- 4H-SiC (P63mc) with Be on 1.56% of the C sites (7.6×10²⁰ cm⁻³), periodic array of neutral dopants, site beside 4 Si (quasi-cubic), at the undoped r2SCAN lattice, site symmetry 3m, no spin-orbit coupling: HSE06 on r2SCAN geometries (remark: not checked against measurements; another form is close in energy, and other methods may prefer it; the valence band edge is ill-defined) calculated mean energy of the majority-spin Be p level in the gap relative to the VBM 0.61 eV, calculated bottom of the Be p in-gap level in the majority-spin channel, referenced to the valence band maximum 0.58 eV, calculated majority-spin Be p gap-level top, E − E_VBM 0.61 eV, occupied fraction of the majority-spin Be p-derived defect level in the energy gap 100 %, Be character of the majority-spin Be p level in the band gap 27 %